formula & system & theory & remark & relative energy (same capacitor with a polar film = 0) [meV per formula unit] & contribution of both interfaces and the field to the energy difference from the polar capacitor [J/m²] \\
\hline
t-ZrO2(100) (space group P42/nmc) between N-terminated TiN(111) electrodes in short circuit & 8 cation monolayers, lattice of the polar phase, pc indices, fourfold axis in the plane, pointing along the polar phase's long axis, NaCl-structure TiN pseudomorphically strained to the film, abrupt interfaces, one domain & LDA on r2SCAN+rVV10 geometries & not checked against measurements; an electrode reconstructed; an electrode reconstructed in the reference capacitor & 134 & 0.97 \\
Ir(110)/P21/c-Hf0.5Zr0.5O2(001)/Ir(110) heterostructure in short circuit & 8 cation planes thick, ordered alloy, clamped to the polar phase's lattice, twofold axis a along the polar phase's long axis, fcc Ir strained to fit the film, abrupt single-domain model & PBEsol on r2SCAN+rVV10 geometries & not checked against measurements & -33 & 0.16 \\